DFT results

[HSE06 ΔSCF on r²SCAN+rVV10 geometries] α-cristobalite SiO2(101) with 4.9 single silanols per nm², O atom (in C4H12NO3Si; bonded to H and O; accepting an H bond from O, donating an H bond to O) of the adsorbed product of the step O-SiH2(NHtBu)* + O3 → O-SiH(NHtBu)(OOOH)* (earlier: SiH2(NHtBu)2 binds at O-H and loses NHtBu as tBuNH2), coverage 0.61 per nm² (remark: its lab check passed, but had no case like this; the product may have lower forms; less sure, as electrons probably drifted into a level that the hole pulls down): binding energy Eb of the oxygen 1s level with respect to the vacuum level of the surface without adsorbates (calibrated to one measured line) = 539.58 eV, O 1s binding energy shift relative to the substrate peak = 1.63 eV
[PBEsol ΔSCF on r²SCAN+rVV10 geometries] hydroxylated monoclinic HfO2(001), with 7.6 bridging OH per nm², surface O atom (bonded to H and 2 Hf, and to Al of the adsorbate; 0.1 Å above the adsorbate-free surface's top heavy atom) beside the adsorbed product of the step O-H* + AlMe2Cl → O-AlMeCl* + CH4, coverage 0.95 per nm² (remark: its lab check passed, but had no case like this; the product may have lower forms): binding energy Eb of the oxygen 1s level with respect to the vacuum level of the surface without adsorbates (calibrated to one measured line) = 537.36 eV, O 1s binding energy shift relative to the substrate peak = 1.95 eV